Computed values

Compound; Symmetry; Theory; Result
Y4BiAsTe2; P2/m; r²SCAN+rVV10; calculated band gap Eg 0.00 eV
orthorhombic Ge2ON2; Cmc21; r²SCAN; formation energy from the elements -0.63 eV per atom
triclinic C10H14Cd2Cl4CuN4O8; P-1; r²SCAN+rVV10; "number of electrons in occupied 2p states per O atom 4.9; O 2p-band center vs. VBM (occupied states) -4.29 eV; number of electrons in occupied 2p states per N atom 3.2; N 2p-band center vs. VBM (occupied states) -5.18 eV; number of electrons in occupied 1s states per H atom 0.5; H 1s-band center vs. VBM (occupied states) -6.99 eV"
trigonal K2Sn(AsO4)2; P-3; r²SCAN; electron effective mass m* 0.54 m_e